r²SCAN run on amorphous In-Zn mixed oxide with a molar In-to-Zn ratio of 1:5, Zn atom (bonded to 5 O at 1.96 to 2.22 Å), defect-free, quenched sample 3 (remark: such values missed their lab check; a learned potential made the glass) finished: ⁶⁷Zn NMR quadrupolar coupling parameter C_Q = -22.5 MHz, asymmetry parameter of the nuclear quadrupole interaction = 0.86
r²SCAN run on amorphous In-Zn mixed oxide with a molar In-to-Zn ratio of 1:2, Zn atom (bonded to 4 O; 2.97 Å from the defect) at interstitial H (charge -1; as H on metal; nearest metals Zn at 1.8 Å, In at 2.0 Å, Zn at 2.8 Å, Zn at 3.0 Å and In at 3.0 Å) (remark: such values missed their lab check; a learned potential made the glass; usually not the lowest form at this charge) finished: ⁶⁷Zn NMR quadrupolar coupling parameter C_Q = 45.2 MHz, asymmetry parameter of the nuclear quadrupole interaction = 0.34
LAK on r2SCAN geometries run on amorphous Ga-Zn mixed oxide with a molar Ga-to-Zn ratio of 1:5, Zn atom (bonded to 4 O; 2.52 Å from the defect) at an O vacancy holding two H (charge +2; as one H on metal and a hydroxyl; the missing O was bonded to 1 Ga and 3 Zn; nearest metals Ga at 1.8 Å, Zn at 1.9 Å, Zn at 2.5 Å, Ga at 3.2 Å and Zn at 3.2 Å) (remark: such values missed their lab check; a learned potential made the glass) finished: ⁶⁷Zn NMR quadrupolar coupling parameter C_Q = 28.5 MHz